SOGGA11 predicts that the point defect Mn_Cu (site 2 of 2) in orthorhombic copper selenophosphate in Pmn21 (1 of 12 replaced) (remark: doubtful: it includes the strain energy of another functional's geometry) has a substitutional energy of -0.07 eV.
r2SCAN+D3(BJ) gives the point defect Br_Se (site 2 of 5) in trigonal Pt5SSe5Te4 in P3m1 (1 of 15 replaced) a DOS near E_F (about ±0.4 eV) of 0.325 states/eV per atom.
HSE06+D3(BJ) predicts that a 2D sheet of PuBr3-type neodymium bromide (2-layer) (remark: doubtful) has an electron band mass of 6.00 m_e.
PBE0 predicts that the point defect Li_Bi in hexagonal Bi2Si3O9 in P63/m (1 of 4 replaced) has a theoretical max. energy gap near E_F of 2.863 eV and a theoretical HOMO-LUMO gap of 2.609 eV.
HSE06+D3(BJ) predicts that Pb substituting for Ta in 1T-TaS2 in P-3m1 (1 in 18) (remark: doubtful: the cells may differ in a second way, such as a distortion that only some of them made, so their differences needn't come from the stated change) has a DOS near E_F (about ±0.4 eV) of 0.310 states/eV per atom.
AM05 predicts that rhombohedral Ba2Mg3Al in R-3m has a DOS near E_F (about ±0.4 eV) of 0.798 states/eV per atom.
PET-OMat-S (machine-learned potential) predicts that the point defect Co_Ru in monoclinic La4RuZn2 in C2/m (1 of 4 replaced) has a substitutional energy of 0.65 eV.
r²SCAN gives the (001) surface of MnGaSi in I4/mmm (9.2 Å film) a surface energy per unit area of 1.09 J/m^2.
SevenNet-0 (machine-learned potential) predicts that the point defect Bi_Si (5-fold site) in tetragonal CaCu4Si3 in P4/mmm (1 of 12 replaced) has a substitutional energy of 0.88 eV.
N12 gives the (010) surface of ThTlTe2Br in P21/m (8.9 Å film) (remark: doubtful: it includes the strain energy of another functional's geometry) a surface energy per unit area of 0.29 J/m^2.
HSE12s gives the (10-10) surface of TaMo7 in R-3m (5.1 Å film) a theoretical electronic band gap of 0.00 eV.
r²SCAN predicts that monoclinic In2Ga2ZnCuO8 in Pm has a volume per atom of 11.7 Å³ per atom.
MS0 predicts that Bi substituting for Sb in A15 V3Sb in Pm-3n (1 in 8) (remark: doubtful: it includes the strain energy of another functional's geometry) has a substitutional energy of 1.44 eV.
r²SCAN gives a (001)-oriented surface of tetragonal ordered In0.6Ga0.4Te in I4/mmm (15.0 Å thin film) a surface energy per unit area of 0.26 J/m^2.
HISS predicts that a neutral Ca vacancy in CaCoGa4 in P21/m (24-atom cell) has a DOS near E_F (about ±0.4 eV) of 0.410 states/eV per atom.
r2SCAN+SOC gives the point defect V_Au^0 (14-fold site) in tetragonal Ca4Au3Sb in I4/mmm (32-atom host supercell) (remark: doubtful) a DOS near E_F (about ±0.4 eV) of 0.429 states/eV per atom.